Calculations on Ba4GaNb3O12 (Im-3m) with r²SCAN yield a reflectivity (450 nm) of 13 %, a reflectivity (550 nm) of 10 %, a reflectivity (633 nm) of 6 % and a reflectivity (650 nm) of 5 %.

Calculations on LaScGe (P4/nmm) with r²SCAN yield an orbital-resolved DOS at EF for La 5d (eV⁻¹ per La atom) of 0.59, an orbital-resolved DOS at EF for La 4f (eV⁻¹ per La atom) of 0.076, an orbital-resolved DOS at EF for Sc 3d (eV⁻¹ per Sc atom) of 0.88, an orbital-resolved DOS at EF for Ge 4s (eV⁻¹ per Ge atom) of 0.012 and an orbital-resolved DOS at EF for Ge 4p (eV⁻¹ per Ge atom) of 0.098.

Calculations on Ta8Ir (I4/mmm) with r²SCAN yield a Re(ε) at 633 nm of -5.8 and an ε″(633 nm) of 24.

Calculations on BaTi6O13 (P-1) with r²SCAN yield an energy spacing of the two uppermost valence bands of 0.02 eV.

With r²SCAN+rVV10, we obtain for Rb2NaAlCl6 (Fm-3m) a band-gap shift per unit pressure of 101 meV/GPa, a calculated band-gap deformation potential dE_g/d ln V of -2.89 eV, a calculated direct band gap deformation potential ∂Eg,dir/∂ln V of -2.89 eV and a bulk modulus of elasticity of 28.6 GPa.

Calculations on ScZr4N5 (I4/m) with r²SCAN yield a mean Bader basin volume V_Bader of Sc of 8.8 Å3, a mean Bader basin volume V_Bader of Zr of 11.4 Å3 and a mean Bader basin volume V_Bader of N of 12.9 Å3.

Calculations on VRuIrAl (F-43m) with r²SCAN yield a bare plasma frequency ωpl of 2.33 eV, a √⟨v_F²⟩ of 2.11 ×10⁵ m/s, a ρ0 × λ of 19.6 ×10⁻¹⁶ Ω m² and a transport spin polarization Pt of 100 %.

Calculations on Ag2HgSiS4 (I-42m) with r²SCAN yield a G of 16.6 GPa, a modulus of elasticity in tension of 45.7 GPa, a Poisson coefficient of 0.38, a crystal density of 5.30 g/cm³, a bulk modulus of elasticity of 62.8 GPa and a Ranganathan–Ostoja-Starzewski anisotropy index of 0.52.

Calculations on K3VTe2Se2 (Fmm2) with r²SCAN+rVV10 yield a 5p orbital population per Te atom (occupied states) of 4.8, a centre of gravity of the occupied Te 5p states with respect to the top of the valence band of -1.38 eV, a 4p orbital population per Se atom (occupied states) of 4.7 and a centre of gravity of the occupied Se 4p states with respect to the top of the valence band of -1.93 eV.

Calculations on Cs3NaU3Se8 (R-3m) with r²SCAN+rVV10 yield a mean Bader basin volume V_Bader of Cs of 38.9 Å3, a mean Bader basin volume V_Bader of Na of 9.6 Å3, a mean Bader basin volume V_Bader of U of 21.1 Å3 and a mean Bader basin volume V_Bader of Se of 38.7 Å3.

With r²SCAN+rVV10, we obtain for C9H7IN2O (P-1) a density-of-states mass of conduction electrons of 6.9 m_e, a Nc at 300 K of 4.6e+20 cm⁻³, an energy of the next conduction band above the lowest one of 0.10 eV, an effective hole mass of 8.0 m_e, an effective hole mass for density of states calculations of 7.5 m_e and an effective valence band density of states (300 K) of 5.2e+20 cm⁻³.

Calculations on FrNaH2 (P4/nmm) with r²SCAN shifted to the HSE06 gap yield an ordinary index no at 589 nm (E ⊥ c) of 1.81 and an index of refraction along c at a wavelength of 589 nm of 1.82.